DFT results

1 µm, 1×10¹⁵ cm⁻³ doped GeSi layer by DFT (PBEsol) => formation energy relative to the binaries 14.4 meV per atom
intermetallic CoIrZnGa in F-43m by DFT (r2SCAN) => magnetic moment 0.00 μB/atom
alpha-AgGaO2 in R-3m, (01-12) face by DFT (r2SCAN) => E_vac − E_VBM 5.48 eV
HfTiZnN in Cmcm, (010) surface by DFT (r2SCAN) => WF 4.78 eV